DFT results

amorphous Ga-Zn oxide (Ga:Zn = 1:2), O atom (bonded to 3 Ga at 1.84 to 2.08 Å), defect-free, quenched sample 5 by LAK on r2SCAN geometries (remark: such values missed their lab check; a learned potential made the glass) → oxygen-17 quadrupolar coupling C_Q 4.41 MHz
bare tetragonal SrTiO3(001), TiO2-ended, ordered monolayer of the phosphonic acid C6H7O3P (R-PO(OH)2 → RPO3H* + H*, R = phenyl, H* on a surface anion), coverage 4.95 molecules nm⁻², 3 per surface cell by rev-vdW-DF2 (remark: this kind of calculation missed its lab check; such tilts were far too large; not every molecule is bonded to the surface; protons moved, so the layer isn't quite the equation's product) → mean chain tilt from the substrate normal 9.3 deg
antipolar orthorhombic (Pbca) Hf0.75Zr0.25O2 doped with 3.12 cat.% Ti, zero pressure, one Hf23Zr8TiO64 SQS by DFT-LDA (remark: not checked against measurements) → shortest edge length of the pseudo-cubic unit cell 4.949 Å, pseudocubic lattice parameter bpc, with apc ≤ bpc ≤ cpc 5.001 Å, pseudocubic long-axis length 5.177 Å
bare Ge(100) in the p(2×2) buckled-dimer reconstruction, N atom (bonded to H, N and C) of intact adsorbed benzotriazole, adsorption density 0.78 nm⁻² by r2SCAN on r2SCAN+rVV10 geometries → N Bader charge (ground state) -0.85 e